Ta4W3 [P6/mmm] / DFT-PBEsol (remark: doubtful: two programs disagree under PBEsol; without LO-TO splitting) / top optical phonon 268 cm-1
Y2Zr2GeSi [P4mm] / DFT-r2SCAN / resistivity from phonons at 300 K (in the basal plane) 52.08 μΩ cm / resistivity from phonons at 300 K (along c) 151.5 μΩ cm / electron-phonon coupling constant λ 0.470 / electrons' mean free path at 300 K 3.428 nm